Simulation summary

orthorhombic Ag2GeO3 (space group Cmc21), p-type conduction
functional: r²SCAN + spin-orbit coupling
remark: The undoped crystal's own electrons and holes change the coefficient by 10 μV/K or more up to 10¹⁸ per cm³ at 300 K, up to 10²⁰ at 600 K and up to 10²⁰ at 900 K, and the second set's often at heavier doping and lower temperature too. Those values, of which some even have their sign reversed, hang on the gap, and on giving electrons and holes the same relaxation time. r2SCAN usually makes a gap too narrow. HSE06 gives these bands a gap of 1.18 eV
S at carrier concentration 1e+18 cm⁻³ and T = 900 K: -148 uV/K
S at carrier concentration 1e+19 cm⁻³ and T = 900 K: -139 uV/K
S at carrier concentration 1e+20 cm⁻³ and T = 900 K: 47 uV/K
S at carrier concentration 1e+21 cm⁻³ and T = 900 K: 218 uV/K

cubic AlIrRuHf (space group F-43m), n-type carriers
functional: HSE06 + spin-orbit coupling
S at carrier concentration 1e+18 cm⁻³ and T = 900 K: -5 uV/K
S at carrier concentration 1e+19 cm⁻³ and T = 900 K: -256 uV/K
S at carrier concentration 1e+20 cm⁻³ and T = 900 K: -326 uV/K
S at carrier concentration 1e+21 cm⁻³ and T = 900 K: -143 uV/K

beta-Sr2SiO4 (space group P21/c), electrons
functional: r²SCAN + spin-orbit coupling
S at carrier concentration 1e+18 cm⁻³ and T = 900 K: -533 uV/K
S at carrier concentration 1e+19 cm⁻³ and T = 900 K: -336 uV/K
S at carrier concentration 1e+20 cm⁻³ and T = 900 K: -155 uV/K

monoclinic NbBr4 (space group C2/m), n-type carriers
functional: r²SCAN + spin-orbit coupling
remark: The undoped crystal's own electrons and holes change the coefficient by 10 μV/K or more up to 10¹⁸ per cm³ at 900 K, and the second set's often at heavier doping and lower temperature too. Those values hang on the gap, and on giving electrons and holes the same relaxation time. r2SCAN usually makes a gap too narrow. HSE06 gives these bands a gap of 1.75 eV
S at carrier concentration 1e+18 cm⁻³ and T = 900 K: -559 uV/K
S at carrier concentration 1e+19 cm⁻³ and T = 900 K: -516 uV/K
S at carrier concentration 1e+20 cm⁻³ and T = 900 K: -327 uV/K
S at carrier concentration 1e+21 cm⁻³ and T = 900 K: -132 uV/K

orthorhombic AuSr2N (space group Cmcm), p-type conduction
functional: r²SCAN + spin-orbit coupling
remark: The undoped crystal's own electrons and holes change the coefficient by 10 μV/K or more up to 10²⁰ per cm³ at 300 K, up to 10²⁰ at 600 K and up to 10²¹ at 900 K, and the second set's often at heavier doping and lower temperature too. Those values, of which some even have their sign reversed, hang on the gap, and on giving electrons and holes the same relaxation time. r2SCAN can close a real gap. HSE06 gives these bands a gap of 0.05 eV
S at carrier concentration 1e+18 cm⁻³ and T = 900 K: -49 uV/K
S at carrier concentration 1e+19 cm⁻³ and T = 900 K: -48 uV/K
S at carrier concentration 1e+20 cm⁻³ and T = 900 K: -32 uV/K
S at carrier concentration 1e+21 cm⁻³ and T = 900 K: 57 uV/K

stannite ZnCu2SiTe4 (space group I-42m), n-type carriers
functional: HSE06 + spin-orbit coupling
S at carrier concentration 1e+18 cm⁻³ and T = 900 K: -501 uV/K
S at carrier concentration 1e+19 cm⁻³ and T = 900 K: -344 uV/K
S at carrier concentration 1e+20 cm⁻³ and T = 900 K: -169 uV/K
S at carrier concentration 1e+21 cm⁻³ and T = 900 K: -77 uV/K

YVO2(SeO3)2 (space group Aem2), electrons
functional: HSE06 + spin-orbit coupling
S at carrier concentration 1e+18 cm⁻³ and T = 900 K: -768 uV/K
S at carrier concentration 1e+19 cm⁻³ and T = 900 K: -570 uV/K
S at carrier concentration 1e+20 cm⁻³ and T = 900 K: -370 uV/K
S at carrier concentration 1e+21 cm⁻³ and T = 900 K: -164 uV/K

orthorhombic ThCaBr6 (space group Pmma), n-type carriers
functional: HSE06 + spin-orbit coupling
S at carrier concentration 1e+18 cm⁻³ and T = 900 K: -663 uV/K
S at carrier concentration 1e+19 cm⁻³ and T = 900 K: -465 uV/K
S at carrier concentration 1e+20 cm⁻³ and T = 900 K: -266 uV/K
S at carrier concentration 1e+21 cm⁻³ and T = 900 K: -78 uV/K

SnTa3S6 (space group P63/mcm), holes
functional: HSE06 + spin-orbit coupling
S at carrier concentration 1e+18 cm⁻³ and T = 900 K: 28 uV/K
S at carrier concentration 1e+19 cm⁻³ and T = 900 K: 28 uV/K
S at carrier concentration 1e+20 cm⁻³ and T = 900 K: 27 uV/K
S at carrier concentration 1e+21 cm⁻³ and T = 900 K: 21 uV/K

2-MnP4 (space group P-1), p-type conduction
functional: r²SCAN + spin-orbit coupling
remark: The undoped crystal's own electrons and holes change the coefficient by 10 μV/K or more up to 10¹⁸ per cm³ at 600 K and up to 10²⁰ at 900 K, and the second set's often at heavier doping and lower temperature too. Those values, of which some even have their sign reversed, hang on the gap, and on giving electrons and holes the same relaxation time. r2SCAN usually makes a gap too narrow. HSE06 gives these bands a gap of 1.52 eV
S at carrier concentration 1e+18 cm⁻³ and T = 900 K: -13 uV/K
S at carrier concentration 1e+19 cm⁻³ and T = 900 K: 217 uV/K
S at carrier concentration 1e+20 cm⁻³ and T = 900 K: 376 uV/K
S at carrier concentration 1e+21 cm⁻³ and T = 900 K: 201 uV/K

tetragonal SnGaAgTe4 (space group I-4), p-type conduction
functional: HSE06 + spin-orbit coupling
S at carrier concentration 1e+18 cm⁻³ and T = 900 K: 571 uV/K
S at carrier concentration 1e+19 cm⁻³ and T = 900 K: 394 uV/K
S at carrier concentration 1e+20 cm⁻³ and T = 900 K: 228 uV/K
S at carrier concentration 1e+21 cm⁻³ and T = 900 K: 103 uV/K

BiCuSnS4 (space group Imma), holes
functional: r²SCAN + spin-orbit coupling
remark: The undoped crystal's own electrons and holes change the coefficient by 10 μV/K or more up to 10²⁰ per cm³ at 300 K, up to 10²⁰ at 600 K and up to 10²¹ at 900 K, and the second set's often at heavier doping and lower temperature too. Those values, of which some even have their sign reversed, hang on the overlap, and on giving electrons and holes the same relaxation time. r2SCAN can close a real gap. HSE06 gives these bands a gap of 0.29 eV
S at carrier concentration 1e+18 cm⁻³ and T = 900 K: -55 uV/K
S at carrier concentration 1e+19 cm⁻³ and T = 900 K: -52 uV/K
S at carrier concentration 1e+20 cm⁻³ and T = 900 K: -15 uV/K
S at carrier concentration 1e+21 cm⁻³ and T = 900 K: 110 uV/K

tetragonal ZnK2F4 (space group I4/mmm), p-type conduction
functional: r²SCAN + spin-orbit coupling
S at carrier concentration 1e+18 cm⁻³ and T = 900 K: 765 uV/K
S at carrier concentration 1e+19 cm⁻³ and T = 900 K: 567 uV/K
S at carrier concentration 1e+20 cm⁻³ and T = 900 K: 372 uV/K
S at carrier concentration 1e+21 cm⁻³ and T = 900 K: 201 uV/K

monoclinic Ag2Ba3Te4 (space group C2/m), n-type carriers
functional: HSE06 + spin-orbit coupling
S at carrier concentration 1e+18 cm⁻³ and T = 900 K: -603 uV/K
S at carrier concentration 1e+19 cm⁻³ and T = 900 K: -406 uV/K
S at carrier concentration 1e+20 cm⁻³ and T = 900 K: -215 uV/K
S at carrier concentration 1e+21 cm⁻³ and T = 900 K: -74 uV/K

monoclinic Na3GaH2P2O9 (space group C2/m), n-type carriers
functional: r²SCAN + spin-orbit coupling
S at carrier concentration 1e+18 cm⁻³ and T = 900 K: -547 uV/K
S at carrier concentration 1e+19 cm⁻³ and T = 900 K: -350 uV/K
S at carrier concentration 1e+20 cm⁻³ and T = 900 K: -166 uV/K

half-Heusler SnRhTa, p-type conduction
functional: r²SCAN + spin-orbit coupling
remark: The undoped crystal's own electrons and holes change the coefficient by 10 μV/K or more up to 10¹⁸ per cm³ at 900 K, and the second set's often at heavier doping and lower temperature too. Those values hang on the gap, and on giving electrons and holes the same relaxation time. HSE06 gives these bands a gap of 1.45 eV
S at carrier concentration 1e+18 cm⁻³ and T = 900 K: 621 uV/K
S at carrier concentration 1e+19 cm⁻³ and T = 900 K: 668 uV/K
S at carrier concentration 1e+20 cm⁻³ and T = 900 K: 474 uV/K
S at carrier concentration 1e+21 cm⁻³ and T = 900 K: 282 uV/K